Computed values

Calculations on polar orthorhombic (Pca21) HfO2 with Mg on 3.12% of the cation sites and compensating vacancies on 1.56% of the O sites ((111) film at +3% biaxial strain, one quasi-random Hf31MgO63 cell) with r2SCAN+rVV10 yield a mean Born effective charge of Mg of 2.27 e, a mean Born effective charge of Hf of 5.16 e and a mean Born effective charge of O of -2.58 e.
With r2SCAN+rVV10, we obtain for polar orthorhombic (Pca21) ZrO2 with Mg on 6.25% of the cation sites and compensating vacancies on 3.12% of the O sites ((001) film, biaxial strain ε = 0%, one quasi-random cation arrangement in a Zr30Mg2O62 cell) (remark: the polar phase is strongly distorted) a mean Born effective charge of Mg of 2.27 e, a mean Born effective charge of Zr of 5.31 e and a mean Born effective charge of O of -2.64 e.
Calculations on Mg-doped monoclinic HfO2 (P21/c) with Mg on 6.25% of cation sites and charge-compensating vacancies on 3.12% of O sites (fully relaxed, single Hf30Mg2O62 SQS) with r2SCAN+rVV10 yield a mean Born effective charge of Mg of 2.24 e, a mean Born effective charge of Hf of 5.06 e and a mean Born effective charge of O of -2.52 e.
With r2SCAN+rVV10, we obtain for polar orthorhombic (Pca21) Hf0.5Zr0.5O2 with Mg on 3.12% of the cation sites and compensating vacancies on 1.56% of the O sites ((001) film at +1% biaxial strain, one quasi-random Zr16Hf15MgO63 cell) a mean Born effective charge of Mg of 2.25 e, a mean Born effective charge of Hf of 5.21 e, a mean Born effective charge of Zr of 5.29 e and a mean Born effective charge of O of -2.62 e.
With r2SCAN+rVV10, we obtain for m-phase ZrO2 (P21/c) containing magnesium at 3.12% and molybdenum at 3.12% of all cations (fully relaxed, single Zr30MgMoO64 SQS) a mean Born effective charge of Mg of 2.41 e, a mean Born effective charge of Zr of 5.32 e, a mean Born effective charge of Mo of 6.43 e and a mean Born effective charge of O of -2.63 e.
With r2SCAN+rVV10, we obtain for Mg-doped monoclinic HfO2 (P21/c) with Mg on 6.25% of cation sites and charge-compensating vacancies on 3.12% of O sites (epitaxially strained to the (111) plane of the polar phase at +2% biaxial strain, in its own lowest-energy orientation, single Hf30Mg2O62 SQS) a mean Born effective charge of Mg of 2.27 e, a mean Born effective charge of Hf of 5.09 e and a mean Born effective charge of O of -2.54 e.
With r2SCAN+rVV10, we obtain for Mg-doped monoclinic Hf0.5Zr0.5O2 (P21/c) with Mg on 3.12% of cation sites and charge-compensating vacancies on 1.56% of O sites (fully relaxed, single Zr16Hf15MgO63 SQS) a mean Born effective charge of Mg of 2.26 e, a mean Born effective charge of Hf of 5.14 e, a mean Born effective charge of Zr of 5.23 e and a mean Born effective charge of O of -2.59 e.
With r2SCAN+rVV10, we obtain for polar orthorhombic (Pca21) Hf0.5Zr0.5O2 with Mg on 6.25% of the cation sites and compensating vacancies on 3.12% of the O sites ((001) film at +2% biaxial strain, one quasi-random Hf15Zr15Mg2O62 cell) a mean Born effective charge of Mg of 2.28 e, a mean Born effective charge of Hf of 5.17 e, a mean Born effective charge of Zr of 5.26 e and a mean Born effective charge of O of -2.60 e.
With r2SCAN+rVV10, we obtain for m-phase ZrO2 (P21/c) containing magnesium at 3.12% and tungsten at 3.12% of all cations (fully relaxed, single Zr30MgWO64 SQS) a mean Born effective charge of Mg of 2.40 e, a mean Born effective charge of Zr of 5.31 e, a mean Born effective charge of W of 6.80 e and a mean Born effective charge of O of -2.63 e.
With r2SCAN+rVV10, we obtain for wurtzite ZnO with Mg on 66.7% of the cation sites ((0001) film at -1% biaxial strain, one quasi-random Mg32Zn16O48 cell) a mean Born effective charge of Mg (perpendicular to c) of 1.85 e, a mean Born effective charge of Mg (along c) of 1.92 e, a mean Born effective charge of Zn (perpendicular to c) of 1.93 e, a mean Born effective charge of Zn (along c) of 1.99 e, a mean Born effective charge of O (perpendicular to c) of -1.88 e and a mean Born effective charge of O (along c) of -1.94 e.
Calculations on wz-ZnO with a cation-site Mg concentration of 75% (fully relaxed, single Mg36Zn12O48 SQS) with r2SCAN+rVV10 yield a mean Born effective charge of Mg (perpendicular to c) of 1.83 e, a mean Born effective charge of Mg (along c) of 1.92 e, a mean Born effective charge of Zn (perpendicular to c) of 1.93 e, a mean Born effective charge of Zn (along c) of 1.98 e, a mean Born effective charge of O (perpendicular to c) of -1.86 e and a mean Born effective charge of O (along c) of -1.94 e.